DFT results

the reaction Ti(CH3CH(CH3)O)3(NH2)* → Ti(CH3CH(CH3)O)2(NH2)* + CH3CH(CH3)O* on N/Ti-terminated TiN(100) by RPBE//rev-vdW-DF2 (remark: this method puts whole depositions too far uphill) -> reaction energy (each species adsorbed separately) 0.67 eV
molybdenum atom replacing tungsten next to a missing selenium atom in a free-standing 2H-WSe$_{2}$ monolayer by r2SCAN+rVV10 with spin–orbit coupling (remark: such values missed their lab check) -> transition level above valence band (0/-1) 1.11 eV, transition level below conduction band (0/-1) 0.31 eV, transition level relative to the vacuum level (0/-1) -3.98 eV
otherwise hydrogen-terminated Si(001) 2x1 surface, reaction SiCl4(g) → SiCl3* + Cl* (dissociative adsorption) at the two atoms of one dimer (bare Si and bare Si), 2.36 nm² cell by r2SCAN+rVV10 -> zero-point correction to the activation barrier (from the adsorbed state) 0.00 eV, zero-point correction to the transition-state energy (relative to the separated reactants) 0.00 eV, zero-point correction to the adsorption energy before reaction 0.01 eV, zero-point correction to the reaction energy (from the separated reactants to the product) 0.03 eV
the gas-phase oxidative addition MoCp(CO)(NO) + H2O → MoHCp(OH)(CO)(NO) by PBE0-D3(BJ)//ωB97X-D3(BJ) (ωB97X-V for some structures) (remark: the same calculation in ωB97M-V missed its lab check on activation energies) -> activation enthalpy at 298 K (from separated reactants, singlet path) -6.1 kJ/mol